| compound | space group | system | method | result |
|---|---|---|---|---|
| FNZr | P2_1/c, monoclinic | - | r²SCAN | net magnetic moment 0.00 μB/atom |
| ScMgCd14 | P4/mmm | (101) surface, slab: large | r²SCAN | adsorption energy of O by r2SCAN -1.30 eV |